ScCu2GaO4 [P-3m1], -1.6% uniaxial strain along [0001]
functional: GGA-PBEsol
remark: without LO-TO splitting
maximum zone-center phonon frequency (no LO-TO splitting): 771 cm^-1